cubic BAs (F-43m), Bi on B's site, charge +2 | DFT (r2SCAN) (remark: such values missed their lab check, which had only other elements; one k-point can split like atoms by about 0.3 eV) | B 1s binding-energy shift from the defect-free crystal in the initial-state approximation (average of 11 atoms 3.5 Å from the defect center): 0.88 eV